Calculated properties

one Co atom adsorbed on the Pt(111) slab with an applied equibiaxial tensile strain of 1.5% by PBEsol → distance to the nearest Pt atom (at the easiest hop's saddle) 2.31 Å, height above the clean surface's outermost atom (at the easiest hop's saddle) 1.63 Å, Bader charge (at the easiest hop's saddle) 0.51 e, magnitude of its Hirshfeld spin moment (at the easiest hop's saddle) 2.25 μB